First-principles data

LaAuS₂ in #12 by r2SCAN+SOC → spin splitting of the valence band 0.00 meV, valence-band linear Rashba/Dresselhaus spin-splitting coefficient 0.00 eV Å, energy separation of the spin-split conduction bands 0.00 meV, conduction-band spin-splitting coefficient α 0.00 eV Å
Zn₂Ga₄Sn in #12 by r²SCAN → Ga NQCC (absolute value) 18.4 MHz, highest ν_NQR(Ga) 9.21 MHz, main component Vzz of the EFG tensor at Sn -3.67 ×10²¹ V/m², η of the EFG at Sn 0.90
Mg₄Rh₃Ag in #139 by r²SCAN → mean atoms-in-molecules (AIM) basin volume for Mg 5.3 Å3, mean atoms-in-molecules (AIM) basin volume for Rh 25.8 Å3, mean atoms-in-molecules (AIM) basin volume for Ag 23.9 Å3
B2 PdBe in Pm-3m by r²SCAN → computed bandgap energy 0.0 eV